HSE06 on r2SCAN geometries predicts that an In atom (bonded to 6 O at 2.08 to 2.37 Å) in low-density amorphous InGaZnO4 (5.53 g/cm³) (defect-free, quenched sample 7) (remark: such values missed their lab check, which had only other elements; a learned potential made the glass) has an indium-115 quadrupolar coupling C_Q of -299 MHz.

HSE06 on r2SCAN geometries gives an In atom (bonded to 5 O at 2.09 to 2.15 Å) in In2O3 in the amorphous state (defect-free, quenched sample 2) (remark: such values missed their lab check, which had only other elements; a learned potential made the glass) an indium-115 quadrupolar coupling C_Q of 271 MHz.

HSE06 on r2SCAN geometries gives an In atom (bonded to 5 O at 2.04 to 2.45 Å) in amorphous mixed oxide of indium, gallium and zinc in the atomic proportions 3:1:2 (defect-free, quenched sample 6) (remark: such values missed their lab check, which had only other elements; a learned potential made the glass) an indium-115 quadrupolar coupling C_Q of -300 MHz.

r²SCAN gives an In atom (neighbours O at 2.05, 2.15, 2.17 and 2.24 Å; H at 1.92 Å; nearest metal In at 3.11 Å; 1.92 Å from the defect) at an O vacancy holding one H (charge -1; as H on metal; the missing O was bonded to 3 In; nearest metals In at 2.0 Å, In at 2.0 Å, In at 2.2 Å, In at 3.3 Å and In at 3.8 Å) in amorphous indium-zinc oxide (2:1 In:Zn) (remark: such values missed their lab check, which had only other elements; a learned potential made the glass; the structure isn't a minimum in HSE06; it may ionize in a larger cell; metals trap two of the electrons, and in HSE06 such forms are almost never as stable as charge +1; includes a lasting rearrangement of the glass) an indium-115 quadrupolar coupling C_Q of -184 MHz and a ηQ of 0.80.

HSE06 on r2SCAN geometries gives an In atom (bonded to 5 O; to 6 O without the defect; 3.99 Å from the defect) at an O vacancy (charge +2; the missing O was bonded to 1 In, 2 Ga and 1 Zn; nearest metals In at 2.2 Å, Ga at 2.2 Å, Ga at 2.4 Å, Zn at 3.1 Å and Ga at 3.2 Å) in amorphous mixed oxide of indium, gallium and zinc in the atomic proportions 4:2:3 (remark: such values missed their lab check, which had only other elements; a learned potential made the glass; the structure isn't a minimum in HSE06) an indium-115 quadrupolar coupling C_Q of -278 MHz.

r²SCAN gives an In atom (bonded to 6 O; 3.87 Å from the defect) at an O vacancy holding one H (charge -1; as H on metal; the missing O was bonded to 1 In, 1 Ga and 1 Zn; nearest metals Zn at 1.9 Å, In at 2.2 Å, Ga at 2.4 Å, Ga at 3.0 Å and Ga at 3.4 Å) in amorphous mixed oxide of indium, gallium and zinc in the atomic proportions 2:1:1 (remark: such values missed their lab check, which had only other elements; a learned potential made the glass; metals trap two of the electrons, and in HSE06 such forms are almost never as stable as charge +1; includes a lasting rearrangement of the glass) an indium-115 quadrupolar coupling C_Q of 108 MHz and a ηQ of 0.35.

r²SCAN predicts that an In atom (bonded to 6 O; 3.57 Å from the defect) at interstitial H (charge -1; as a hydroxyl; nearest metals In at 2.6 Å, Ga at 2.6 Å, In at 2.8 Å, In at 2.8 Å and In at 3.1 Å) in amorphous indium-gallium oxide (3:1 In:Ga) (remark: such values missed their lab check, which had only other elements; a learned potential made the glass; it may ionize in a larger cell; metals trap two of the electrons, and in HSE06 such forms are almost never as stable as charge +1; includes a lasting rearrangement of the glass) has an indium-115 quadrupolar coupling C_Q of -110 MHz and a ηQ of 0.77.

LAK on r2SCAN geometries predicts that an In atom (bonded to 5 O; 3.33 Å from the defect) at interstitial H (charge -1; as H on metal; nearest metals In at 1.8 Å, Zn at 1.9 Å, Ga at 2.7 Å, In at 2.9 Å and In at 3.3 Å) in amorphous mixed oxide of indium, gallium and zinc in the atomic proportions 3:1:1 (remark: such values missed their lab check, which had only other elements; a learned potential made the glass; usually not the lowest form at this charge) has an indium-115 quadrupolar coupling C_Q of -105 MHz.

LAK on r2SCAN geometries gives an In atom (bonded to 6 O; 2.74 Å from the defect) at interstitial H (charge -1; as a hydroxyl; nearest metals Zn at 2.3 Å, Zn at 2.6 Å, Zn at 2.6 Å, In at 2.7 Å and Ga at 3.0 Å) in amorphous mixed oxide of indium, gallium and zinc in the atomic proportions 5:1:3 (remark: such values missed their lab check, which had only other elements; a learned potential made the glass; it may ionize in a larger cell; metals trap two of the electrons, and in HSE06 such forms are almost never as stable as charge +1) an indium-115 quadrupolar coupling C_Q of -50 MHz.

LAK on r2SCAN geometries gives an In atom (bonded to 6 O; to 7 O without the defect; 3.93 Å from the defect) at interstitial H (charge +1; as a hydroxyl; nearest metals Ga at 2.5 Å, Ga at 2.6 Å, Ga at 2.6 Å, In at 2.8 Å and In at 2.9 Å) in amorphous In-Ga oxide (In:Ga = 2:1) (remark: such values missed their lab check, which had only other elements; a learned potential made the glass) an indium-115 quadrupolar coupling C_Q of -144 MHz.

LAK on r2SCAN geometries gives an In atom (neighbours O at 2.04, 2.07, 2.10, 2.16 and 2.27 Å; nearest metal In at 3.09 Å; 3.1 Å from the defect) at interstitial H (charge +1; as a hydroxyl; nearest metals Ga at 2.4 Å, In at 2.7 Å, Ga at 2.8 Å, In at 2.9 Å and In at 3.1 Å) in amorphous indium-gallium oxide (1:1 In:Ga) (remark: such values missed their lab check, which had only other elements; a learned potential made the glass; includes a lasting rearrangement of the glass) an indium-115 quadrupolar coupling C_Q of -314 MHz and a ηQ of 0.46.